1. In_P near the Al2O3/InP(001) interface with In termination of the InP, 1.1 Å into the InP from interface 2, the lower cation-terminated (001) face of InP against Al2O3, at a site bonded to 4 In: HSE06 (remark: one site in one model; shallow levels aren't counted; includes a wider rearrangement of the stack) thermodynamically stable charge state for EF at the InP valence band maximum 4 e, stable charge state for the Fermi level at the InP conduction band minimum -1 e